Computed values

compound & space group & theory & result \\
\hline
Cd$_{2}$O$_{6}$PoRb$_{2}$ & C2/m & HSE06 & calculated band gap 2.45 eV \\
AgInSeTe & I2$_{1}$2$_{1}$2$_{1}$ & r2SCAN with spin–orbit coupling & valence split off energy 0.45 eV; valence spin splitting 13 meV; valence spin splitting coefficient α 0.24 eV Å; conduction spin splitting 0.00 meV; conduction spin splitting coefficient α 0.11 eV Å \\
Cl$_{5}$Cs$_{3}$I$_{2}$Pb$_{2}$ & I4/mmm & r2SCAN+rVV10 & mean Bader basin volume (Cs) 41.5 Å³; mean Bader basin volume (Pb) 23.2 Å³; mean Bader basin volume (I) 60.9 Å³; mean Bader basin volume (Cl) 34.5 Å³ \\
CaPdSrZn & R3m & r2SCAN+rVV10 & field gradient Vzz (Zn) 7.50 ×10²¹ V/m²; field gradient's asymmetry (Zn) 0.00; quadrupole coupling size (Zn) 22.1 MHz; highest NQR line (Zn) 6.64 MHz \\
BiO$_{4}$Pt$_{2}$ & I4$_{1}$/a & r²SCAN & reflectance (450 nm) 21 %; reflectance (550 nm) 19 %; reflectance (633 nm) 21 %; reflectance (650 nm) 20 % \\
ThPuCl6 & R-3 & r2SCAN+rVV10 & sizes of spin moments (with spin-orbit coupling, Pu) 5.16 μB; net spin moment (with spin-orbit coupling) 5.83 μB per formula unit \\
Br$_{9}$Cd$_{2}$Cs$_{3}$Ge & P$\bar{3}$m1 & HSE06 & calculated band gap 1.67 eV \\
Co$_{3}$Ir & Pmmn & r²SCAN & electrons per atom (filled shells, Co 3d) 7.7; band centre from the Fermi level (filled shells, Co 3d) -2.65 eV; electrons per atom (filled shells, Ir 5d) 8.1; band centre from the Fermi level (filled shells, Ir 5d) -3.38 eV \\
AcO$_{6}$Pa$_{2}$ & P$\bar{3}$m1 & r²SCAN & net moment 0.11 μB/atom \\
SrCaCoN2 & C2/m & r²SCAN & nearest neighbours (Co–N) 1.80 Å; nearest neighbours (Ca–N) 2.36 Å; nearest neighbours (Sr–N) 2.55 Å \\
C9H7Mo2N7O6 & P-1 & r2SCAN+rVV10 shifted to the HSE06 gap & refractive index at 589 nm (at 18° from b) 1.77; refractive index at 589 nm (at 34° from a) 2.02; refractive index at 589 nm (at 23° from c) 2.25 \\
AgCl$_{6}$KMo & P$\bar{3}$1c & r2SCAN+U+rVV10 & magnetisation 0.093 T \\